Computed values

amorphous indium gallium oxide with an atomic In:Ga ratio of 1:2, In atom (with a share of the trapped electrons; neighbours O at 2.21, 2.32 and 2.37 Å; H at 2.26 Å; nearest metal Ga at 3.14 Å; 2.02 Å from the defect) at an O vacancy holding one H (charge -1; as H on metal; the missing O was bonded to 1 In and 3 Ga; nearest metals In at 2.0 Å, Ga at 2.1 Å, Ga at 2.2 Å, Ga at 2.4 Å and Ga at 3.2 Å) by LAK ΔSCF on r²SCAN geometries (remark: not checked against measurements; a learned potential made the glass; metals trap two of the electrons, and in HSE06 such forms are almost never as stable as charge +1; without the cell's charged background, about 0.2 eV higher per unit of positive charge) => ΔEB(In 3d) with respect to the pristine-film In average -0.44 eV
amorphous In-Ga-Zn oxide (In:Ga:Zn = 4:2:3), In atom (neighbours O at 2.08, 2.08, 2.16, 2.19 and 2.22 Å; nearest metal In at 3.07 Å), defect-free, quenched sample 1 by r²SCAN ΔSCF (remark: not checked against measurements; a learned potential made the glass) => ΔEB(In 3d) with respect to the pristine-film In average 0.22 eV
amorphous indium gallium oxide with an atomic In:Ga ratio of 3:1, In atom (with a share of the trapped electrons; neighbours O at 2.08, 2.11, 2.29 and 2.32 Å; nearest metal In at 2.84 Å; 2.73 Å from the defect) at interstitial H (charge -1; as a hydroxyl; nearest metals In at 2.6 Å, In at 2.6 Å, In at 2.7 Å, Ga at 2.8 Å and Ga at 2.9 Å) by r²SCAN ΔSCF (remark: not checked against measurements; a learned potential made the glass; it may ionize in a larger cell; metals trap two of the electrons, and in HSE06 such forms are almost never as stable as charge +1; without the cell's charged background, about 0.2 eV higher per unit of positive charge) => ΔEB(In 3d) with respect to the pristine-film In average -0.04 eV
amorphous indium zinc oxide with an atomic In:Zn ratio of 1:2, In atom (neighbours O at 2.03, 2.12, 2.18 and 2.24 Å; H at 1.86 Å; nearest metal Zn at 2.83 Å; 1.86 Å from the defect) at an O vacancy holding one H (charge +1; as H on metal; the missing O was bonded to 4 In; nearest metals In at 1.9 Å, In at 2.2 Å, In at 2.5 Å, Zn at 2.9 Å and In at 2.9 Å) by LAK ΔSCF on r²SCAN geometries (remark: not checked against measurements; a learned potential made the glass; without the cell's charged background, about 0.2 eV higher per unit of positive charge) => ΔEB(In 3d) with respect to the pristine-film In average 0.15 eV
bixbyite indium sesquioxide in Ia-3, no. 206, substitutional Sb on the In site (SbIn), charge +2, on the In site with 6 O at 2.18 Å, atom: In with 6 O at 2.10 to 2.33 Å, 3.4 Å from the defect by HSE06 ΔSCF on r²SCAN geometries (remark: such values missed their lab check, which had only other elements) => In 3d binding energy shift with respect to the corresponding site in the pristine bulk 0.88 eV, In 3d BE shift referenced to the mean over In sites in the pristine host 0.89 eV
non-crystalline Al2O3 layer over a non-crystalline InGaZnO4 underlayer, In atom (bonded to 5 O at 2.00 to 2.43 Å; 2.1 Å from the defect's centre; 1.1 Å into the amorphous InGaZnO4 from the interface) at an O vacancy (charge +2; 0.4 Å into the amorphous Al2O3 from the interface) in a stack by HSE06 ΔSCF (remark: atoms' shifts narrowly missed their lab check; one small model of the interface; includes a wider rearrangement of the stack; atoms move off their sites) => defect-induced shift in the In 3d binding energy of the same atom 0.00 eV
non-crystalline In–Ga–Zn oxide with [In]:[Ga]:[Zn] = 1:1:4, In atom (with a share of the trapped electrons; neighbours O at 2.14, 2.15, 2.30 and 2.46 Å; nearest metal In at 2.79 Å; 4.9 Å from the defect) at interstitial H (charge -1; as a hydroxyl; nearest metals In at 2.5 Å, Zn at 2.7 Å, Zn at 2.7 Å, Zn at 2.7 Å and Zn at 2.7 Å) by r²SCAN ΔSCF (remark: not checked against measurements; a learned potential made the glass; metals trap two of the electrons, and in HSE06 such forms are almost never as stable as charge +1; includes a lasting rearrangement of the glass; without the cell's charged background, about 0.2 eV higher per unit of positive charge) => ΔEB(In 3d) with respect to the pristine-film In average -0.14 eV
Al2O3 on In-terminated InAs(001), In atom (bonded to 2 O at 2.05 to 2.10 Å and 2 As at 2.61 to 2.62 Å; 0.7 Å into the InAs from the interface) in a stack by HSE06 ΔSCF (remark: atoms' shifts narrowly missed their lab check; one small model of the interface) => EB − ⟨EB⟩ for In 3d (average taken inside the InAs) 0.11 eV